Computed values

Compound & Space group & System & Functional & Remark & Result \\
\hline
α-In$_2$Se$_3$ vdW bilayer stacked AbBcA BaCcB with fourfold coordination in the two outer cation planes & - & stacking written from the bottom layer up, anion sites capitalized, field-effect doping with two symmetric gates, 300 K electronic temperature, no relaxation upon doping & rev-vdW-DF2 & not checked against measurements & fraction of the 2DHG in layer 1 from the bottom at sheet density p$_s$ = 3×10¹³ cm⁻² 0.53; fraction of the 2DHG in layer 2 from the bottom at sheet density p$_s$ = 3×10¹³ cm⁻² 0.47; fraction of the 2DHG in layer 1 from the bottom at sheet density p$_s$ = 1×10¹³ cm⁻² 0.54; fraction of the 2DHG in layer 2 from the bottom at sheet density p$_s$ = 1×10¹³ cm⁻² 0.46; fraction of the 2DHG in layer 1 from the bottom at sheet density p$_s$ = 0.3×10¹³ cm⁻² 0.55; fraction of the 2DHG in layer 2 from the bottom at sheet density p$_s$ = 0.3×10¹³ cm⁻² 0.45 \\
clean h-La$_2$O$_3$(0001) & - & reaction La(HCOO)3* + 3 H* (on O) → La vacancy holding 3 H + La(HCOO)3(g) at a top La atom (originally bonded to 6 O), surface area of 1.20 nm² per cell & ωB97M-V//r2SCAN+rVV10 & not checked against measurements & desorption energy (E$_{des}$) of the etch product 5.13 eV \\
two-step (AB) thermal ALD of Mo on single-crystal Mo(321), A = MoO$_2$I$_2$, B = HCOOH & - & doses: 10 Pa for 2 s then 100 Pa for 10 s, with 5 s purges & a mean-field microkinetic model on r2SCAN+rVV10//rev-vdW-DF2 (worse than guessing on published processes) & this model missed its lab check; every site acts as a step edge in the model; saturation is unsure, as dense layers rebuild the surface; no growth of Mo, with solid MoO2 favoured; that may be false, as this functional puts deposition too far uphill & net Mo growth per cycle at 100 °C 0.00 atoms/nm²; net Mo growth per cycle at 200 °C 0.00 atoms/nm²; net Mo growth per cycle at 400 °C 0.00 atoms/nm² \\
amorphous InGaZnO$_4$ with 6.9 OH/nm² & - & reaction [C4H9S]* + Ru(EtCp)2 → EtCp* + [C4H9S]Ru(EtCp) (Ru(EtCp)2 = bis(ethylcyclopentadienyl)ruthenium) at a full inhibitor layer of butanethiol (bound by BuSH + OH* → C4H9S* + H2O; 5.2 per nm²), A = 1.16 nm², P = 10 Pa & transition-state theory on r2SCAN+rVV10 & not checked against measurements; from a constrained structure, not a true saddle; one patch of a glass that a learned potential made; the slab has a lower form; with estimated vibrations & Arrhenius activation energy for reaction from the adsorbed state (250 °C) 3.42 eV; log10 of the prefactor of the reaction from the adsorbed state in s⁻¹ at 250 °C 12.7; log10 of the rate constant from the adsorbed state in s⁻¹ at 250 °C -20.3; log10 of the reactive sticking probability at 250 °C -32.9 \\
bridged organosilica glass (SiCOH) with 25% CH$_2$ and 75% O bridges (simulated as Si$_{32}$C$_{16}$O$_{48}$H$_{32}$) & - & one HF molecule, closest guest–host pair H···H at 1.99 Å, in one cell's bottleneck centred 2.26 Å from the nearest atom of the glass without the guest & transition-state theory on r2SCAN+rVV10 & not checked against measurements; the glass is a bond-switching model; may hold only below about 10^2 Pa; uncertain by an order of magnitude or more; a real film may be far more permeable & cell-specific log10 permeability (mol/(m s Pa), dilute gas, T = 25 °C) -9.6 \\
one Zn atom on free-standing single-layer h-BN with an SW (55-77) defect & - & landing site for approach from below & r2SCAN+rVV10 & the atom heals the defect & net atomic charge of Zn from Bader analysis 1.11 e; atomic moment of zinc by Hirshfeld analysis 0.00 μB; net spin moment 0 μB; minimum Zn–N distance 1.81 Å; minimum Zn–B distance 2.13 Å \\
monoclinic HfO$_2$ & P2$_1$/c & point defect Mo$_{\mathrm{Hf}}$, charge -1, spin 3/2, about C1 symmetry, nucleus: Hf with 7 O at 2.03 to 2.24 Å, 3.35 Å from the atom with the most spin & PBEsol on HSE06 geometries & - & site spin magnetisation (Voronoi-cell integration) 0.014 electrons \\
C$_2$H$_2$ adsorbed on TiN(100) exposing both N and Ti atoms & - & - & detailed balance with unit sticking on r2SCAN+rVV10//rev-vdW-DF2 & the same calculation in rev-vdW-DF2 missed its lab check on binding energies & log10 k$_{des}$ (s⁻¹) at 200 °C 8.1; log10 k$_{des}$ (s⁻¹) at 300 °C 9.6; log10 k$_{des}$ (s⁻¹) at 400 °C 10.6 \\
α-cristobalite SiO$_2$(101) with single silanols (one OH per surface Si) at 4.9 per nm² & - & reaction O-SiH(NMe2)2* + H2O2 → O-Si(NMe2)2(OH)* + H2O (oxidant's insertion; following O-H* + SiH(NMe2)3 → O-SiH(NMe2)2* + HNMe2; the grafted Si is bonded to one O of the surface), A = 1.63 nm² per surface cell & ωB97M-V//r2SCAN+rVV10 & not checked against measurements & transition-state energy relative to the adsorbed state 1.60 eV; ΔE$_{TS}$ with reactants at infinite separation as reference 0.86 eV; E$_a$,rev (from adsorbed products) 6.25 eV \\
oxidative addition reaction RuCl2(CO)2 + NH3 → RuH(NH2)Cl2(CO)2 in the gas phase & - & - & ωB97M-V//ωB97X-D3(BJ) & - & Eckart tunnelling factor κ at 100 °C for the highest TS 1.7; Eckart tunnelling factor κ at 200 °C for the highest TS 1.4; Eckart tunnelling factor κ at 300 °C for the highest TS 1.2; Eckart tunnelling factor κ at 400 °C for the highest TS 1.2 \\
LiAl$_3$ & Pm-3m & 0.2 at% Al above stoichiometry & r2SCAN + dilute-defect thermodynamics & this method missed its lab check on diffusion in compounds & effective activation energy for Al vacancy-mediated diffusion at 300 °C (formation + migration) 1.68 eV; E$_a$ = E$_f$ + E$_m$ for diffusion mediated by Al antisite-vacancy pairs at 300 °C, effective value 2.02 eV; E$_a$ = E$_f$ + E$_m$ for diffusion mediated by Li antisite-vacancy pairs at 300 °C, effective value 2.03 eV; effective diffusion activation energy at 300 °C, divacancy mechanism, including formation and migration terms 2.04 eV; E$_a$ = E$_f$ + E$_m$ for diffusion by the Al interstitial mechanism at 300 °C, effective value 2.46 eV; E$_a$ = E$_f$ + E$_m$ for diffusion by the Li interstitial mechanism at 300 °C, effective value 2.44 eV \\
OH-covered Cu$_2$O(100) (5.6 bridging OH per nm²), a model for native Cu oxide & - & dicarbonyl(methylcyclopentadienyl)(nitrosyl)molybdenum adsorbed, A = 1.43 nm² per cell & r2SCAN+rVV10 & not checked against measurements & E$_{ads}$ of the molecule (negative = bound) -0.90 eV \\
CC(O)CHC(C)O* dissociation into CHC(C)O* and CCO* on Rh(211) & - & - & rev-vdW-DF2 & - & carbon–carbon distance in the transition structure (bond being broken) 1.95 Å; transition-state imaginary-mode wavenumber with immobile slab atoms, sign dropped 299 1/cm; net charge on the adsorbate at the saddle point (Bader partitioning) -1.03 e; ΔZPE‡ (forward) -0.09 eV \\
bilayer of a-HfO$_2$ on top of a-In$_3$GaZn$_2$O$_8$ & - & O atom (bonded to 3 Hf at 2.04 to 2.15 Å; 4.3 Å into the amorphous HfO2 from the interface) in a stack & DFT-HSE06 & one small model of the interface & ground-state intrinsic atomic orbital charge q$_{IAO}$ of O -0.78 e \\
conversion of HF and SiH(GeH$_3$)$_3$ to SiF(GeH$_3$)$_3$ and H$_2$ in an aqueous medium & - & 1 molar in pure water, molecules treated as undissociated, explicit solvent omitted & PBE0-D3(BJ)/SMD//B3LYP-D4 & checked against only a few measurements; the continuum hydrates HF too weakly & change in Gibbs energy on reaction at 25 °C -61.1 kJ mol⁻¹ \\
TiSi & Pnma & N migration by the interstitial mechanism, in the fastest direction, along [010] & r2SCAN + harmonic transition-state theory & not checked against measurements & log₁₀ D (D in m²/s) at 100 °C -19.6; log₁₀ D (D in m²/s) at 400 °C -13.8; log₁₀ D (D in m²/s) at 800 °C -11.1; activation energy for diffusion from the Arrhenius slope at 400 °C 0.96 eV; base-10 logarithm of the Arrhenius prefactor for diffusion in m²/s at 400 °C -6.6 \\
intact Zn–O bond near the amorphous Al$_2$O$_3$/amorphous InGa$_3$Zn$_2$O$_8$ interface & - & 0.5 Å into the amorphous InGa3Zn2O8 from interface 2, total charge 0, reaction: among the atoms of Zn-O + H2O, a step that breaks O-Al, Al-O and O-H and forms In-O, O-Al and O-H & HISS & one path at one site in one model; not checked against measurements & energy of the reaction-path starting point relative to the neutral site and H$_2$O at infinite separation 0.22 eV; final-state energy relative to the isolated neutral site and gas-phase H$_2$O 0.51 eV \\
decomposition of chemisorbed or physisorbed AlFI$_2$ to surface-bound AlFI and I on Al/Ir-terminated IrAl(110) & - & - & harmonic transition-state theory on rev-vdW-DF2 & this method missed its lab check on barriers & 200 °C forward rate constant, log10(k/s⁻¹) 12.1; 300 °C forward rate constant, log10(k/s⁻¹) 12.2; 400 °C forward rate constant, log10(k/s⁻¹) 12.2; log10 of the reverse rate constant in s⁻¹ at 300 °C, per site at unit coverages 11.7; log₁₀ of the surface reaction probability per collision from the gas phase at 300 °C 0.0 \\
wurtzite AlN with Li on 16.7% of the cation sites and P on 16.7% of the cation sites & - & stress-free, one quasi-random Al32Li8P8N48 cell & DFT-HSE06 & this method missed its lab check & calculated energy band gap (counting any defect levels) 1.6 eV \\
single rhodium adatom on suspended monolayer WS$_2$ (1H polytype) without defects & - & - & HSE06+rVV10 on r2SCAN+rVV10 geometries & the same calculation in r2SCAN+rVV10 missed its lab check & E$_b$ at the lowest-energy site, relative to the free atom (positive = bound) 2.38 eV; E$_{TS}$ (through-sheet penetration, free atom = 0) 2.27 eV \\
amorphous In-Ga-Zn-O (In:Ga:Zn = 5:1:3) & - & O atom (bonded to 1 In, 1 Ga and 2 Zn; 3.79 Å from the defect) at interstitial H (charge -1; as a hydroxyl; nearest metals Ga at 2.4 Å, In at 2.4 Å, In at 2.7 Å, Ga at 2.9 Å and In at 2.9 Å) & HSE06 on r2SCAN geometries & such values missed their lab check; a learned potential made the glass; the structure isn't a minimum in HSE06; metals trap two of the electrons, and in HSE06 such forms are almost never as stable as charge +1; includes a lasting rearrangement of the glass & electric quadrupole coupling constant C_Q of the O-17 nucleus 2.58 MHz \\
extra Ga atom in amorphous fluorosilicate glass (SiOF) with 7% F & - & in charge state +1, mean value across supercells & DFT-r2SCAN & not checked against measurements; the glass is a bond-switching model; a lower path may be missing & migration barrier over 10 Å from the lowest-energy site 0.81 eV \\
Si & - & Na$_{\mathrm{i}}$-B$_{\mathrm{Si}}$ complex, charge 0, atom: B with 4 Si at 2.07 to 2.18 Å and 1 Na at 2.36 Å, part of the defect & PBEsol ΔSCF on r2SCAN geometries & such values missed their lab check, which had only other elements; one k-point can split like atoms by about 0.3 eV & B 1s BE shift referenced to the boron-on-silicon defect with charge -1 0.65 eV \\
In3AlAs4 & P-43m & Ta on In's site, an ordered alloy & G0W0@r2SCAN + r2SCAN+rVV10 relaxation energies & spin-orbit coupling matters here, and is left out; less sure for a partly filled d or f shell; not converged with the cell's size; not checked against measurements & (+2/+1) thermodynamic transition level above the valence band edge 0.56 eV \\
reaction Al(CH$_3$)$_2$* + ScCl$_3$* → Al(CH$_3$)$_2$Cl* + ScCl$_2$* on the Al/Sc-terminated Al$_3$Sc(111) surface & - & - & optB88-vdW//rev-vdW-DF2 & this method puts whole depositions too far uphill & reaction energy at infinite separation of the adsorbed species 0.80 eV \\
polar orthorhombic (Pca21) ZrO2 with La on 6.25% of the cation sites and Mo on 3.12% of the cation sites & - & stress-free, one quasi-random Zr29La2MoO64 cell, single domain, axis 1 the long one and 3 along the polarization as counted from fluorite & DFT (LDA) & not checked against measurements & elastic tensor component C$_{44}$ 81 GPa; elastic tensor component C$_{55}$ 81 GPa; elastic tensor component C$_{66}$ 115 GPa \\
amorphous Al$_2$O$_3$ with 7.2 OH/nm² & - & Mo(C6H6)2 adsorbed on a full inhibitor layer of aniline (bound by aniline + OH* → C6H6N* + H2O; 4.5 per nm²), A = 1.11 nm² per cell & r2SCAN+rVV10 & one patch of a glass that a learned potential made; the slab has a lower form & interatomic distance of the closest molecule–inhibitor hydrogen–hydrogen pair 2.26 Å; precursor Mo height above the top non-hydrogen atom of the undisturbed layer 3.0 Å; net Bader charge on the adsorbed molecule 0.01 e \\
Al-site Cl at the [1-10] symmetric tilt Σ3 (112) grain boundary in CsCl-type RuAl & - & 1 solute atom per 0.87 nm² & DFT-PBEsol & not checked against measurements & impurity segregation energy at the most favourable site with respect to a substitutional lattice site in bulk RuAl (negative = exothermic) -0.85 eV \\
Sc-doped rutile TiO$_2$ with 1 Sc replacing Ti and 1 interstitial H per 8 formula units & - & most stable arrangement identified, P1 cell fully relaxed at 0 GPa & DD-PBE0 on r2SCAN+rVV10 geometries & not checked against measurements & calculated energy band gap 3.5 eV \\
gas-phase dissociative ionization e⁻ + Hf(OMe)4(NHMe2) → Hf(OMe)4 + HNMe2⁺ + 2 e⁻ & - & - & r2SCAN-D4//ωB97X-D3(BJ) & not checked against measurements & 0 K thermochemical threshold energy 8.70 eV \\
an extra K atom in amorphous Al2O3 & - & Fermi level at mid-gap & DFT-r2SCAN & not checked against measurements; a learned potential made the glass & minimum-energy charge state q 1 e \\
amorphous In-Ga-Zn oxide (In:Ga:Zn = 1:3:2) & - & In atom (neighbours O at 2.05, 2.10, 2.11, 2.24 and 2.27 Å; nearest metal Ga at 3.03 Å; 4.26 Å from the defect) at an O vacancy (charge +1; the missing O was bonded to 1 In and 2 Zn; nearest metals In at 2.0 Å, Zn at 2.0 Å, Zn at 2.5 Å, In at 3.4 Å and In at 3.4 Å) & DFT-r2SCAN & a learned potential made the glass; this form is never the stable one in HSE06 & s-projected atomic spin population (PAW sphere) 0.002 electrons; p-orbital spin population in the atom's PAW sphere 0.000 electrons; local d spin magnetization in the PAW sphere 0.000 electrons \\